{"compound": "La2Rh4CuSn3", "space_group": "P-4m2", "system": "neutral Sn vacancy (4-fold site), 30-atom cell, from the pure elements", "method": "hybrid DFT (HSE06)", "remark": "doubtful: it includes the strain energy of another functional's geometry", "defect formation enthalpy ΔH_f [eV]": 2.6}
{"compound": "Sr2Cu4GeP3", "space_group": "P-4m2, no. 115", "system": "neutral V_P defect (5-fold site), 40-atom cell, from the pure elements", "method": "r2SCAN+SOC", "remark": "doubtful: it includes the strain energy of another functional's geometry", "defect formation enthalpy ΔH_f [eV]": 2.7}
{"compound": "Cd2Hg2SSe3", "space_group": "P3m1, no. 156", "system": "neutral V_S defect, 32-atom cell, from the pure elements", "method": "r2SCAN+SOC", "remark": "doubtful: it includes the strain energy of another functional's geometry", "defect formation enthalpy ΔH_f [eV]": 1.6}
{"compound": "Zr6CN2", "space_group": "P-31m, no. 162", "system": "neutral V_Zr defect, 27-atom cell, from the pure elements", "method": "hybrid DFT (HSE06)", "remark": "doubtful: it includes the strain energy of another functional's geometry", "defect formation enthalpy ΔH_f [eV]": 3.9}